Calculated properties

[transition-state theory on RPBE-D3(0) on r2SCAN+rVV10 geometries] one F atom on free-standing monolayer h-BN with a four-atom hole (one N and its three neighbours) whose 6 rim atoms are replaced by O (remark: not checked against measurements; rough, by a factor of ten or more; no tunnelling): log₁₀ of the rate in s⁻¹ of crossing the membrane's permeation barrier from the landing site (T = 25 °C) = -18.3, log₁₀ of the rate in s⁻¹ of crossing the membrane's permeation barrier from the landing site (T = 400 °C) = -0.6
[PBE0-D4//rev-vdW-DF2] solid Ta(C8H5F3NO)(OiPr)4 (C8H5F3NO has SMILES [O-]C(=Cc1ccccn1)C(F)(F)F), molecular crystal, space group P21/c, 4 formula units per primitive cell, hypothetical packing copied from the Nb analogue (remark: the same calculation in rev-vdW-DF2 missed its lab check on differences between like compounds): electronic sublimation energy (no vibrational corrections) = 120.5 kJ/mol, approximate solid-to-gas enthalpy change at 298 K (static energy change − 2RT) = 115.6 kJ/mol, change in D4 dispersion energy on sublimation (static, gas minus crystal) = 124.1 kJ/mol
[rev-vdW-DF2//r2SCAN+rVV10] Hf(OEt)4 adsorbed on amorphous SiO2 with 4.1 OH per nm², coverage 0.34 per nm², intact (remark: the same calculation in r2SCAN+rVV10 missed its lab check; one small patch, and a learned potential made the glass; counts from the monomer, though the vapour can be largely dimers; the surface is metastable, as it has a lower form; at best metastable, as a reacted form is lower in r2SCAN+rVV10): E_ads (negative for stable adsorption) = -1.33 eV
[harmonic transition-state theory on r2SCAN+rVV10//rev-vdW-DF2] surface reaction W((CH3)3CN)2(ads) → W((CH3)3CN)(ads) + (CH3)3CN(ads) on W(110) (remark: the same calculation in rev-vdW-DF2 missed its lab check on barriers; no saddle, and the path may rise further): 200 °C forward rate constant, log10(k/s⁻¹) = 4.9, 300 °C forward rate constant, log10(k/s⁻¹) = 6.2, 400 °C forward rate constant, log10(k/s⁻¹) = 7.2
[optB86b-vdW on r2SCAN geometries] TaN (space group P-6m2, No. 187), vacancy-assisted Ru migration, on N's site, paired with a vacancy of N, rich limits set by the pure elements or spontaneous vacancies, ignoring other compounds (remark: the same calculation in r2SCAN missed its lab check; may not be converged with the cell's size; diffusion in real samples may be far faster): activation energy of diffusion with equilibrium vacancies, Ta-rich = 3.94 eV, activation energy of diffusion with equilibrium vacancies, N-rich = 6.61 eV
[HSE06 on r2SCAN geometries] single interstitial Co atom in a-SiOCN:H with 11% H, charge -1, Fermi level at mid-gap, mean over cells' lowest sites (remark: not checked against measurements; the glass is a bond-switching model; this method may prefer other sites): E_sol vs. isolated Co atom = -0.61 eV
[HSE06] monoclinic ZrO2 (space group P21/c), Co on Zr's site, in its lowest form at each charge (remark: not checked against measurements): relaxation volume ΔV_rel of the 0 charge state = -1.8 Å3
[LAK with a full core hole on r2SCAN geometries] amorphous 3:1:1 indium-gallium-zinc oxide, O atom (neighbours Ga at 1.86 Å (which has 4 O), In at 2.12 Å (5 O), In at 2.37 Å (6 O); 2.2 Å from the defect) at an O vacancy (charge +2; the missing O was bonded to 2 In and 1 Ga; nearest metals Ga at 1.9 Å, In at 2.2 Å, In at 2.2 Å, In at 3.4 Å and In at 3.8 Å), 1 eV broadening, energy scale calibrated to ZnO's measured peak (remark: not checked against measurements; a learned potential made the glass; includes a lasting rearrangement of the glass): oxygen K-edge photoabsorption cross section at peak 1 of 4 = 1.26 Mb, O K-edge XAS intensity at the top of peak 2 of 4 (as a cross section) = 0.50 Mb, σ_abs at the 3rd of 4 O K-edge peaks = 0.49 Mb, photoabsorption cross-section σ at O K-edge peak 4 of 4 = 0.44 Mb
[HSE06] a Si dangling bond (backed by two Si and one Ge) near the interface of HfO2/SiO2 on Si0.75Ge0.25(001) strained to Si, 0.4 Å into the Si0.75Ge0.25 from interface 1, the upper (001) face of Si0.75Ge0.25 against SiO2, total charge 0, reaction: Si• + H2 → Si-H + H (remark: one path at one site in one model; the released atom ends up bonded, not free; this method missed its lab check): relative energy of the initial state (zero: separated neutral dangling bond and H2 gas molecule) = -0.21 eV, E_TS − E(DB⁰) − E(H2, gas) = 1.16 eV, reaction energy for infinitely separated reactants and products = 1.07 eV
[one-shot HSE06 on r2SCAN+rVV10 orbitals and geometries] a free-standing (001) film of 6 cation layers cut from tetragonal (P42/nmc) Hf0.5Zr0.5O2, indexed on a 3.6 × 3.6 × 5.2 Å cell, Hf and Zr in alternate planes, with 1 × (3 O replaced by 2 N) on each face per 26 Å² cell (remark: not checked against measurements; the film left that phase as it relaxed, and what it became depends on the search; the k-mesh can miss a band edge): ionisation energy (mean of both faces) = 7.58 eV, electron affinity χ (two-surface average) = 3.20 eV, calculated energy band gap (counting any surface states) = 4.38 eV
[ωB97M-V//ωB97X-D3(BJ)] gaseous SeCl(NH2), name: amidochloroselenium: Se 4p contribution to the orbital from which the electron is removed in vertical ionisation = 77 %, Cl 3p contribution to the orbital from which the electron is removed in vertical ionisation = 20 %, r_rms of the orbital vacated on vertical ionisation = 1.6 Å
[r2SCAN+rVV10] TaCl5 on a Si0.5Ge0.5(100) slab with Si-bound OH and Ge-bound H on each dimer, on alternating sides of the row, coverage 0.82 per nm², intact (remark: one random arrangement of the alloy): Q_Bader(adsorbate), net = -0.11 e, adsorbate-induced shift of the vacuum level = 0.63 eV
[rev-vdW-DF2] Al(CH3)F2* → Al(CH3)F* + F* on Mo(321) (remark: this method missed its lab check): E_a from the adsorbed reactant = 0.28 eV, transition-state level on the energy profile, with the gas-phase reactant as zero = -2.11 eV
[PBEsol] (Mg, Ti)-codoped w-GaN with Mg on 25% and Ti on 25% of cation sites, stress-free, one quasi-random Ga24Mg12Ti12N48 cell, uniform polarization reversal through the layered hexagonal structure (remark: the same calculation in r2SCAN+rVV10 missed its lab check; real films switch at far lower fields): forward intrinsic coercive field (maximum-slope estimate from the switching path) = 15.8 MV/cm, intrinsic coercive field from the maximum slope of the switching path, backward = 13.9 MV/cm
[ωB97M-V/C-PCM//B3LYP-D4 with no outer waters and a literature proton hydration energy] ionization equilibrium [WO(O2)2(OH)(H2O)]⁻ ⇌ H⁺ + [WO(O2)2(OH)2]²⁻ in water, ligand, in any protonation state: peroxide (remark: the same calculation in ωB97M-V/SMD missed its lab check): ionisation constant pKa at 25 °C = 15.1
[r2SCAN+rVV10] Pt(MeCp)Me3 adsorbed on Ge(100)-(2×1), with one H on each dimer atom, coverage 0.78 per nm², intact (remark: not checked against measurements): E_ads (negative for stable adsorption) = -0.54 eV
[HSE06 ΔSCF on r2SCAN geometries] cubic BAs, H–vacancy defect pair (H_i–V_B), charge -2, atom: As with 3 B at 2.07 Å, 2.0 Å from the defect (remark: such values missed their lab check): As 3d core-level shift relative to the perfect crystal = -2.17 eV
[PBEsol on r2SCAN geometries] WSi2 (space group I4/mmm, No. 139), vacancy-assisted Cu migration, on W's site, paired with a vacancy of W (remark: the same calculation in r2SCAN missed its lab check; may not be converged with the cell's size; an upper bound): activation energy of diffusion at a fixed vacancy concentration = 6.57 eV
[harmonic transition-state theory on optB88-vdW//rev-vdW-DF2] dissociation of SiH3OCH(CH2N(CH3)2)(CH3)* into dmap* and SiH3* on the Si-terminated NiSi2(111) surface, dmap: 1-dimethylamino-2-propoxide (remark: the same calculation in rev-vdW-DF2 missed its lab check on barriers; it probably has a faster way to split): 200 °C forward rate constant, log10(k/s⁻¹) = 5.7, 300 °C forward rate constant, log10(k/s⁻¹) = 6.7, 400 °C forward rate constant, log10(k/s⁻¹) = 7.5, log10 of the reverse reaction rate per site in s⁻¹ at unit coverages and 300 °C = -1.5, common logarithm of the reaction probability per molecule striking the surface from the gas at 300 °C = -3.1
[RPBE//r2SCAN+rVV10] otherwise clean Si(001)-(2×1) with the first atom dimerised to one Ga atom, reaction Cl* + H* → HCl(g) (recombinative desorption) at neighbouring atoms of two dimers in one row (Si-Cl and Si-H), 2.36 nm² cell (remark: r2SCAN+rVV10 missed its lab check on barriers): forward activation energy = 2.43 eV, reverse barrier from the adsorbed products = 0.18 eV, overall activation energy, largest rise from any state to a later one, with desorption included = 2.43 eV
[r2SCAN+rVV10//rev-vdW-DF2] bond scission in adsorbed SiF3I yielding SiF3* + I* on the Ni/Si termination of NiSi(010) (Miller indices for b < a < c) (remark: not checked against measurements): reaction energy relative to isolated adsorbed species, without coadsorbate interactions = -1.47 eV
[a collision-limit estimate on ωB97M(2)//PBE0-D3(BJ)] gas-phase reaction SnMe2(OMe)2 → SnMe(OMe)2 + Me (remark: not checked against measurements): upper-limit estimate of log10(k_∞ / s⁻¹) at T = 200 °C = -13.4, upper-limit estimate of log10(k_∞ / s⁻¹) at T = 300 °C = -7.8, upper-limit estimate of log10(k_∞ / s⁻¹) at T = 400 °C = -3.9
[HSE06 on r2SCAN geometries] non-crystalline In-Ga oxide of metal composition In:Ga = 1:5, Ga atom (bonded to 4 O; 2.65 Å from the defect) at an O vacancy holding one H (charge +1; as H on metal; the missing O was bonded to 3 Ga; nearest metals Ga at 2.0 Å, Ga at 2.2 Å, Ga at 2.7 Å, Ga at 3.0 Å and Ga at 3.3 Å) (remark: such values missed their lab check; a learned potential made the glass; includes a lasting rearrangement of the glass; the sign means little, as η is near 1): ⁷¹Ga quadrupole coupling C_Q (eQV_zz/h) = -14.8 MHz
[rev-vdW-DF2] cyclo[CH2CH2CH2CH2CH2CH2] surface species on iridium (211) (remark: this method missed its lab check on binding energies): adsorption Gibbs free energy ΔG_ads(T, p) at T = 200 °C and p = 10 Pa, harmonic approximation = 0.23 eV, adsorption Gibbs free energy ΔG_ads(T, p) at T = 300 °C and p = 10 Pa, harmonic approximation = 0.46 eV, adsorption Gibbs free energy ΔG_ads(T, p) at T = 400 °C and p = 10 Pa, harmonic approximation = 0.69 eV